DFT results

formula & symmetry & method & result \\
\hline
B13Ge2 & R-3m & PET-OMAD-S (machine-learned potential) & average volume per atom 9.3 A^3/atom \\
tetragonal SnZrPb2O6 & No. 123 & PBE & E_f -1.79 eV atom⁻¹ \\